Computed values

With PBEsol, we obtain for cadmium nitride (Cd3N2) (space group P-3m1, no. 164) a lowest zone-centre optic mode frequency (negative when imaginary) of 77.89 1/cm.

With r2SCAN+D3(BJ), we obtain for Li2AgBiBr6 (space group R3) (+3% biaxial strain in the (0001) plane) a static relative permittivity of 15.2.

With BEEF-vdW, we obtain for LuTaS4 (space group C2/c, no. 15) a conduction-band effective mass of 0.47 m0.

With PBEsol, we obtain for ZrAuAl2 (space group P4/mmm, no. 123) a volume of 17.1 Å³/atom.

With MACE-MPA-0+D3(BJ) (machine-learned potential), we obtain for CsRbGeBr4 (space group I4mm) (-1% biaxial strain in the (110) plane) a ΔE vs. the undeformed cell of 0.690 meV/atom and a mean in-plane normal stress in the tension-positive convention of -0.296 GPa.

Calculations on In2Al2PAs3 (space group P3m1, no. 156) (-2.4% (10-10) biaxial strain) with r2SCAN yield a ΔE vs. the undeformed cell of 12.79 meV/atom and a mean in-plane normal stress in the tension-positive convention of -3.493 GPa.

With CHGNet 0.3.0 (machine-learned potential), we obtain for NiCuSb2 (space group P-3m1, no. 164) ((11-20) in-plane biaxial strain of +2%, no out-of-plane cell relaxation) (remark: without LO-TO splitting) a highest optical phonon frequency at Γ of 154 1/cm.

With GFN1-xTB (tight binding), we obtain for ordered Ge1.5Si1.5C (space group Pmm2, no. 25) (remark: without LO-TO splitting) a highest optical phonon frequency at Γ of 511 1/cm.

With PET-MAD-S 1.6 (machine-learned potential), we obtain for GaIn3Sb3As (space group Pmm2, no. 25) a θD^el of 215.3 K.

Calculations on Ca3Te2Se (space group Immm, no. 71) with HSE06 yield a lowest zone-centre optic mode frequency (negative when imaginary) of 76.39 1/cm.

With rVV10, we obtain for TiZrTaSe6 (space group P3m1, no. 156) ((0001) in-plane biaxial strain of +1.5%, no out-of-plane cell relaxation) a lowest zone-centre optic mode frequency (negative when imaginary) of 19.89 1/cm.

With PBEsol, we obtain for Hg3Zn5S7Se (space group P3m1) a computed VBM–CBM gap of 0.33 eV.

With BLYP, we obtain for CaCu2Sn2 (space group C2/m, no. 12) (-1% axial strain in the [001] direction) a DOS near EF (about ±0.2 eV) of 0.429 states/eV per atom.

With PET-OMAD-S (machine-learned potential), we obtain for ordered Ga0.4Al0.6N (space group R3m, no. 160) a bulk modulus B0 of 189 GPa.

With PBEsol, we obtain for SrAl2SnSi (space group I4mm, no. 107) a volume of 22.8 Å³/atom.

Calculations on A15 Nb3Sn (space group Pm-3n) (+2% uniaxial strain along [111], other dimensions held) with PBEsol yield a computed VBM–CBM gap of 0.00 eV. In experiments on unstrained Nb3Sn (A15, Pm-3n), the band gap is 0 eV (a metal, no gap).

Calculations on CaLa2SnO6 (space group R3, no. 146) with HLE16 (remark: doubtful) yield a hole conductivity effective mass (directional harmonic mean) of 2.105 m0.

With HSE06, we obtain for TiGaB (space group P-6m2, no. 187) a lowest zone-centre optic mode frequency (negative when imaginary) of -63.06 1/cm.

With LDA, we obtain for CuAuAg4 (space group C2/m) a DOS near EF (about ±0.2 eV) of 0.277 states/eV per atom, a G_Hill of 36.84 GPa, an isotropic Young's modulus in the Voigt–Reuss–Hill (VRH) scheme of 102.3 GPa, a ν_VRH of 0.388, a polycrystalline longitudinal sound velocity of 4.034 km/s and a polycrystalline transverse sound velocity of 1.725 km/s.

With HSE06, we obtain for Hf2ZrN (space group Cmmm) (remark: without LO-TO splitting) a highest optical phonon frequency at Γ of 633 1/cm.

With r2SCAN, we obtain for LiMnSb (space group P4/nmm) (remark: not the ground state; doubtful) a lowest zone-centre optic mode frequency (negative when imaginary) of 71.36 1/cm.

Calculations on Ag2GeS3 (space group Cc) with HSE06 yield a lattice constant a of 6.810 Å, a cell length b of 12.41 Å, a c of 6.654 Å, a density of 4.711 g/cm³, a nearest-neighbor distance averaged over all atoms of 2.312 Å and an interaxial angle β in the conventional cell of 105.4 °. Measurements on Ag2GeS3 (orthorhombic, Cmc21) find a density of 4.82 g/cm³ (experimental).

With LDA, we obtain for ordered Ga2Se2.5S0.5 (space group Cm, no. 8) an enthalpy of formation of -0.58 eV/atom.

Calculations on Gd3Te2Se (space group P-3m1) with PBEsol (remark: not the ground state) yield a bulk modulus B0 of 66 GPa.